| Formula | Symmetry | Functional | Result |
|---|---|---|---|
| tetragonal YPdCuSi2 | I-4m2 | r²SCAN | electrons per atom (filled shells, Y 4d) 2.2; band centre from the Fermi level (filled shells, Y 4d) -2.71 eV; electrons per atom (filled shells, Pd 4d) 9.3; band centre from the Fermi level (filled shells, Pd 4d) -4.07 eV; electrons per atom (filled shells, Cu 3d) 9.7; band centre from the Fermi level (filled shells, Cu 3d) -3.56 eV |
| triclinic TlHg2MnCl8 | P-1 | r²SCAN+U+rVV10 | electrons per atom (filled shells, Tl 6s) 2.0; band centre from the valence band top (filled shells, Tl 6s) -2.80 eV; electrons per atom (filled shells, Tl 6p) 0.7; electrons per atom (filled shells, Hg 5d) 10; band centre from the valence band top (filled shells, Hg 5d) -5.36 eV; electrons per atom (filled shells, Mn 3d) 5.1 |